DFT results

Q: What does PBEsol on HSE06 geometries give for an O interstitial in rocksalt magnesia (charge -1, spin 1/2, about D3d symmetry, nucleus: Mg with 6 O at 1.85 to 2.25 Å, 1.85 Å from the atom with the most spin, mean of 6 alike) (remark: this charge is never the stable one; the isotropic part lacks core polarization)?
A: The isotropic ²⁵Mg hyperfine coupling a is 2.88 MHz and the axial ²⁵Mg hyperfine coupling b (A∥ = a + 2b) is -0.22 MHz.